Computed values

crystal  space group  case  functional  remark  thermopower S with 1e+18 carriers/cm³ at 900 K [μV K⁻¹]  thermopower S with 1e+19 carriers/cm³ at 900 K [μV K⁻¹]  thermopower S with 1e+20 carriers/cm³ at 900 K [μV K⁻¹]  thermopower S with 1e+21 carriers/cm³ at 900 K [μV K⁻¹]
alpha-UO2(OH)2  -  conduction-band electrons  HSE06 + SOC  The electrons are so heavy that they may hop rather than move in bands, which the calculation assumes  -831  -633  -435  -237
Hg2P3Cl  C2/c, no. 15  conduction-band electrons  HSE06 + SOC  -  -574  -378  -196  -90